{"formula": "Ti2VSn", "sg": "P4/mmm", "xc": "DFT-HSE06", "theoretical band gap [eV]": 0.00}
{"formula": "MgScSn2", "sg": "P4/mmm", "xc": "HISS", "remark": "without LO-TO splitting", "highest Γ-point phonon frequency [1/cm]": 225}